First-principles data

low-cristobalite SiO2(101) carrying 4.9 single silanol (≡Si–OH) sites per nm², etch step (*NH)Si(CH3)3 + HF(g) → *NH2 + SiF(CH3)3(g) (HF breaking the last Si-N back bond), 1.63 nm² cell
functional: r²SCAN+rVV10
remark: the saddle covers only a later part of the step; so low a frequency is only rough
lower bound for the imaginary wavenumber at the transition state: 104 cm^-1

chlorine-passivated Si0.5Ge0.5(100)-2×1 surface with a single Cl bonded to every dimer atom, etch step (*Ge)(*Si)GeCl2 + H(g) → (*Ge)GeHCl2 + *Si• (H• breaking the Ge-Si back bond, from the Ge side; once the site has reacted with 1 Cl2), at a site with one Ge that starts bonded to Cl at 2.18, Cl at 2.27, Si at 2.44 and Ge at 2.52 Å, whose 2.44 Å bond breaks, 1.22 nm² cell
functional: r²SCAN+rVV10
remark: includes the strain of a crowded layer; one random arrangement of the alloy; so low a frequency is only rough
lower bound for the imaginary wavenumber at the transition state: 191 cm^-1

AlN(10-10) with NH2 and H coadsorbed on all surface Al and N sites, respectively (one per site), reaction N-AlCl2* + NH2 → N-AlCl(NH2)* + Cl (ligand's substitution by a radical; following N-H* + AlCl3 → N-AlCl2* + HCl; the grafted Al is bonded to one N and two NH2 of the surface), 0.93 nm² cell
functional: r²SCAN+rVV10
remark: so low a frequency is only rough
imaginary wavenumber of the transition state (lower limit): 159 cm^-1

hydrogen-terminated germanium (111) with one Ge-H bond per top-layer atom, etch step (*Ge)3Ge(OH) + H2O(g) + H2O(g) → (*Ge)2Ge(OH)2 + *GeH + H2O(g) (H2O breaking the Ge-Ge back bond, with a second H2O as the proton's relay), 1.25 nm² cell
functional: r²SCAN+rVV10
lower bound for the imaginary wavenumber at the transition state: 1083 cm^-1

(10-10) surface of β-Si3N4 terminated by NH2 (4.5 nm⁻²) and NH (4.5 nm⁻²), etch step (*N)3Si(NH2) + HCl(g) → (*N)2SiCl(NH2) + *NH (HCl breaking the Si-N back bond), 1.32 nm² cell
functional: r²SCAN+rVV10
remark: the saddle covers only a later part of the step; so low a frequency is only rough
lower bound for the imaginary wavenumber at the transition state: 97 cm^-1

diamond(100)-(2×1), with one H on each dimer atom, etch step (*C)2(*CH)CH + HCl(g) → (*C)2CHCl + *CH2 (HCl breaking the C-C dimer bond), 1.01 nm² cell
functional: r²SCAN+rVV10
remark: the saddle covers only a later part of the step; so low a frequency is only rough
lower bound for the imaginary wavenumber at the transition state: 113 cm^-1

bare GaSb(110), etch step *GaBr + HBr(g) → *GaBr-Br + H (on 1 Sb), where Br is shared with Ga (HBr splitting its H-Br bond; once the site has reacted with 1 HBr), 1.58 nm² cell
functional: r²SCAN+rVV10
remark: the molecule first splits at other atoms; the saddle covers only a later part of the step; so low a frequency is only rough
lower bound for the imaginary wavenumber at the transition state: 65 cm^-1

Si(100)-(2×1), with one F on each dimer atom, etch step (*Si)2(*SiF)SiF + CF3(g) → (*Si)(*SiF)SiF(CF3) + *Si• (CF3• breaking the Si-Si back bond), 1.18 nm² cell
functional: r²SCAN+rVV10
remark: so low a frequency is only rough
lower bound for the imaginary wavenumber at the transition state: 162 cm^-1